Simulation summary

Crystal, Symmetry, Case, Theory, Remark, Lattice thermal conductivity at 300 K (with only the defect's mass change) [W/(m K)]
4H-SiC, P63mc, "Au on C's site, 4H polytype, hexagonal (h) C site, charge +1, no free-carrier scattering, 1e20 defects/cm³, averaged over directions", r2SCAN + T-matrix and Boltzmann transport, this method missed its lab check on dopants that give free carriers, 131